r2SCAN+rVV10 predicts that Sn on S's site in free-standing monolayer 2H-WS2 has a ground-state charge for electron chemical potential at midgap of 0.00 e.

dielectric-dependent range-separated hybrid r2SCAN gives Nb_W–V_Se complex in free-standing monolayer 2H-WSe$_{2}$ (remark: a charge is only barely stable) a ground-state charge for electron chemical potential at midgap of -1 e, a highest thermodynamically stable charge state of 1 e and a minimum stable defect charge q$_{min}$ of -1 e.